At the r²SCAN ΔSCF on r²SCAN+rVV10 geometries level, a surface Ge atom (bonded to H and 2 Ge, and to O of the adsorbate; 0.1 Å above the adsorbate-free surface's top heavy atom; one of 2 alike) beside reacted O2 (inserted into a surface Ge-Ge bond) on germanium (100) surface in the 2×1 reconstruction with one hydrogen atom bonded to each dimer atom (adsorbate coverage of 0.78 per nm²) (remark: a 3p hole stands in for the 3d one; other products may be lower) shows a BE(Ge 3d5/2) relative to E_vac of the surface prior to adsorption (single-line experimental calibration) of 34.33 eV, a Ge 3d5/2 BE shift from the substrate signal of 0.68 eV, an initial-state contribution to the Ge 3d5/2 core-level shift relative to the substrate peak of 0.22 eV and a final-state (screening) contribution to the Ge 3d5/2 binding energy shift from the substrate line of 0.46 eV.